Nb2Ir3Zn (P4/mmm), on the lattice of Mn2Ir3Zn / DFT (PBEsol) / calculated bandgap: 0.0 eV
Cu3AlGa2Te6 (Cm), Cm order with 53% unlike pairs / hybrid DFT (HSE06) / calculated bandgap: 0.9 eV
C8H10N14O4 (P-1), +2% biaxial strain in the (001) plane / rVV10 / calculated bandgap: 1.8 eV
CuZnInO3 (P3m1) / HSE06+D3(BJ) / calculated bandgap: 0.0 eV
Co3Cu2Pd2Ni (P-4m2) / v2-sregTM / calculated bandgap: 0.0 eV
Sr2ZrPbO6 (P21/c) / hybrid DFT (HSE06) / calculated bandgap: 3.7 eV
carbon diselenide (Cmce), under 6 GPa pressure / hybrid DFT (HSE06) / calculated bandgap: 1.4 eV
LiAlSiGeO6 (P2), -0.5% biaxial strain in the (010) plane / DFT (PBEsol) / calculated bandgap: 4.3 eV